Simulation summary

With r²SCAN+rVV10, we obtain for a neutral Mo-on-Hf antisite in HfMoO4 (I41/amd) (24-atom cell) a total magnetization of the cell of 10 μB and a highest spin magnetic moment among all atomic sites of 1.453 μB.